Calculated properties

formula	symmetry	system	functional	result
HfNH	F$\bar{4}$3m, #216	point defect As$_\text{N}$, doped with 7.69% arsenic	DSH	calculated widest gap in the density of states around E$_F$ 2.330 eV; calculated HOMO-LUMO gap 2.330 eV
In$_5$AlP$_2$As$_4$	P3m1, #156	-	DD-r²SCANH	calculated widest gap in the density of states around E$_F$ 1.013 eV; calculated HOMO-LUMO gap 1.013 eV
SrPbHf$_2$O$_6$ (strontium lead hafnium oxide)	Amm2, #38	point defect Au$_\text{Pb}$, substitution level 1/4	LDA	net spin magnetic moment per cell 1.001 Bohr magnetons; maximum local spin moment 0.465 Bohr magnetons
(001) intermetallic Ag$_2$Zn$_8$Ga surface	C2/m, #12	film 12.7 angstroms in thickness	HSE	DOS near E$_F$ (about ±0.2 eV) 0.232 states/eV per atom